Computed values

Q: What does PBEsol on HSE06 geometries give for a Si dangling bond (backed by three Si) (charge 0; spin moment 1 μB; 1.4 Å into the Si from the interface; nearest its centre are Si at 0.0 Å, Si at 2.3 Å and Si at 2.3 Å) in a stack of SiO$_2$/Si(001) structure after nitridation (remark: atoms' shifts narrowly missed their lab check; one small model of the interface)?
A: The mean defect-induced chemical shift of the silicon 2p binding energy (initial state, 3 atoms at 3.8 Å from the defect centre) is 0.00 eV, the defect-induced initial-state Si 2p CLS of a single atom at 3.9 Å from the centre of the defect is 0.01 eV, the mean defect-induced chemical shift of the oxygen 1s binding energy (initial state, 2 atoms at 4.0 Å from the defect centre) is -0.01 eV, the defect-induced initial-state Si 2p CLS of a single atom at 4.0 Å from the centre of the defect is 0.00 eV and the mean defect-induced chemical shift of the silicon 2p binding energy (initial state, 2 atoms at 4.1 Å from the defect centre) is 0.00 eV.